Simulation summary

r2SCAN+rVV10//rev-vdW-DF2 predicts that the reaction Ru(dmbd)(CO)3* → Ru(dmbd)(CO)2* + CO* on Ru(10-15) precovered with 1.2 dmbd per nm² (1.69 nm² cell, dmbd: 2,3-dimethylbutadiene) (remark: the same calculation in rev-vdW-DF2 missed its lab check on clean surfaces' barriers; an adsorbed state may be short-lived; only an estimate, as no saddle converged) has a forward activation barrier from the adsorbed reactant of 0.25 eV.

rev-vdW-DF2 gives the surface reaction Al(CH3)F2_ads → Al(CH3)F_ads + F_ads on single-crystal Rh(100) (remark: this method missed its lab check) a forward activation barrier from the adsorbed reactant of 0.85 eV and a transition-state energy referenced to the vapour-phase reactant of -0.38 eV.

r2SCAN+rVV10//rev-vdW-DF2 gives the surface reaction CH2CHCHCH_ads → CH2CHCCH_ads + H_ads on single-crystal Ir(100) (remark: the same calculation in rev-vdW-DF2 missed its lab check) a forward activation barrier from the adsorbed reactant of 0.33 eV.